Simulation summary

Compound & Symmetry & Functional & Volume [Å³/atom] \\
\hline
IF & Cmcm & HSE06+D3 & 32.2 \\